bare Mo(110) surface, tricarbonyl(trimethylenemethane)ruthenium adsorbed on a full inhibitor layer of butylphosphonic acid (bound by BuPO3H2 → PC4H10O3* + ½ H2; 5.9 per nm²), less one molecule per cell,, lateral cell area: 1.54 nm²
functional: rev-vdW-DF2//r²SCAN+rVV10
remark: not checked against measurements; the reference layer relaxed to a lower form
molecular ΔE_ads (negative for binding): -0.34 eV

Si(100)-(2×1), with one H on each dimer atom, carrying the product of MoO2Br2 → MoOBr2(H)* + O* (with what it took from the surface in brackets), H2 adsorbed, lateral cell area: 1.18 nm²
functional: optB88-vdW//r²SCAN+rVV10
remark: not checked against measurements
molecular ΔE_ads (negative for binding): -0.08 eV

amorphous SiO2 film surface with an areal OH density of 4.1/nm², tetrakis(dimethylamido)hafnium adsorbed on a full inhibitor layer of HCOOH (bound by HCOOH + OH* → CHO2* + H2O; 4.1 per nm²), less one molecule per cell,, lateral cell area: 1.45 nm²
functional: optB88-vdW//r²SCAN+rVV10
remark: not checked against measurements; one patch of a glass that a learned potential made; the slab has a lower form
molecular ΔE_ads (negative for binding): -1.23 eV

clean (100)-oriented TiN surface, (1-ethyl-1,4-cyclohexadiene)(ethylbenzene)ruthenium adsorbed on a full inhibitor layer of acetylacetone (enol) (bound by Hacac → C5H7O2* + ½ H2; 3.4 per nm²), less one molecule per cell,, lateral cell area: 1.78 nm²
functional: optB88-vdW//r²SCAN+rVV10
remark: not checked against measurements; its electronic state is in doubt
molecular ΔE_ads (negative for binding): -0.90 eV

bare Cu(111) surface, HfCl4 adsorbed on a full inhibitor layer of 2,2,6,6-tetramethyl-3,5-heptanedione (enol) (bound by Hthd → C11H19O2* + ½ H2; 1.3 per nm²), lateral cell area: 1.48 nm²
functional: r²SCAN+rVV10
remark: not checked against measurements; the inhibitors move aside, over an unknown barrier
molecular ΔE_ads (negative for binding): -0.55 eV

bare WC(0001), ending in W, bis(ethylcyclopentadienyl)ruthenium adsorbed on a full inhibitor layer of aniline (bound by aniline → C6H6N* + ½ H2; 3.4 per nm²), less one molecule per cell,, lateral cell area: 0.88 nm²
functional: optB88-vdW//r²SCAN+rVV10
remark: not checked against measurements; crowded by its periodic images
molecular ΔE_ads (negative for binding): -1.54 eV

NH2/NH-terminated amorphous Si3N4 (4.3 NH2/nm², 4.3 NH/nm²), Mo(CO)6 adsorbed on a full inhibitor layer of trichloro(propyl)silane (bound by Si(nPr)Cl3 + H* → SiC3H7Cl2* + HCl; 2.6 per nm²), lateral cell area: 1.16 nm²
functional: rev-vdW-DF2//r²SCAN+rVV10
remark: not checked against measurements; one patch of a glass that a learned potential made; the slab has a lower form
molecular ΔE_ads (negative for binding): -0.53 eV

bare W(110) surface, tetrakis(dimethylamido)hafnium adsorbed on a full inhibitor layer of trimethylamine (bound by NMe3 → C3H8N* + ½ H2; 3.4 per nm²), less one molecule per cell,, lateral cell area: 1.48 nm²
functional: rev-vdW-DF2//r²SCAN+rVV10
remark: not checked against measurements
molecular ΔE_ads (negative for binding): -0.73 eV

amorphous Al2O3 film surface with an areal OH density of 7.2/nm², tricarbonyl(cycloheptatriene)molybdenum adsorbed on a full inhibitor layer of acetylacetone (enol) (bound by Hacac + OH* → C5H7O2* + H2O; 3.6 per nm²), less one molecule per cell,, lateral cell area: 1.11 nm²
functional: r²SCAN+rVV10
remark: not checked against measurements; one patch of a glass that a learned potential made; the slab has a lower form
molecular ΔE_ads (negative for binding): -0.73 eV

m-ZrO2(-111) hydroxylated with 4.5 bridging OH nm⁻², MoO2Cl2 adsorbed on a full inhibitor layer of aniline (bound by aniline + OH* → C6H6N* + H2O; 2.3 per nm²), less one molecule per cell,, lateral cell area: 1.33 nm²
functional: optB88-vdW//r²SCAN+rVV10
remark: not checked against measurements; includes a rearrangement of the surface
molecular ΔE_ads (negative for binding): -2.04 eV

amorphous Ta2O5 film surface with an areal OH density of 4.7/nm², bis(tert-butylimido)bis(dimethylamido)molybdenum adsorbed, lateral cell area: 1.27 nm²
functional: r²SCAN+rVV10
remark: not checked against measurements; a lower, reacted state exists; crowded by its periodic images; one patch of a glass that a learned potential made; the slab has a lower form
molecular ΔE_ads (negative for binding): -1.92 eV

amorphous HfO2 film surface with an areal OH density of 6.7/nm², tetrakis(dimethylamido)hafnium adsorbed on a full inhibitor layer of butanethiol (bound by BuSH + OH* → C4H9S* + H2O; 3.3 per nm²), lateral cell area: 1.19 nm²
functional: r²SCAN+rVV10
remark: not checked against measurements; one patch of a glass that a learned potential made
molecular ΔE_ads (negative for binding): -0.85 eV

bare Co(0001) surface, MoO2Cl2 adsorbed on a full inhibitor layer of (dimethylamino)trimethylsilane (bound by SiMe3(NMe2) → SiC5H14N* + ½ H2; 2.0 per nm²), lateral cell area: 1.47 nm²
functional: r²SCAN+rVV10
remark: not checked against measurements
molecular ΔE_ads (negative for binding): -2.78 eV

bare Ru(0001) surface, bis(ethylcyclopentadienyl)ruthenium adsorbed on a full inhibitor layer of butanal (bound by butanal → C4H7O* + ½ H2; 3.8 per nm²), lateral cell area: 1.57 nm²
functional: optB88-vdW//r²SCAN+rVV10
remark: not checked against measurements
molecular ΔE_ads (negative for binding): -0.97 eV

AlN(0001) with three NH2 and one NH3 per four surface Al atoms, tetraisopropoxohafnium adsorbed, lateral cell area: 1.00 nm²
functional: optB88-vdW//r²SCAN+rVV10
remark: not checked against measurements; crowded by its periodic images; the polar slab has an unscreened field
molecular ΔE_ads (negative for binding): -1.63 eV